1. UOTe (P4/nmm): HSE03 highest spin moment of any atom 1.742 μB [lab value: ordered moment = 2 μB (PbFCl type, for U)]
2. KCeSiS4 (P21): PBEsol+D3(BJ) highest spin moment of any atom 0.916 μB
3. CuCr₂Te₄ (I4₁/amd, No. 141), Fe_Cu center, site fraction 1/4: r2SCAN+rVV10 highest spin moment of any atom 3.452 μB
4. FrCuCl₃ (C2/c, No. 15): LDA highest spin moment of any atom 0.479 μB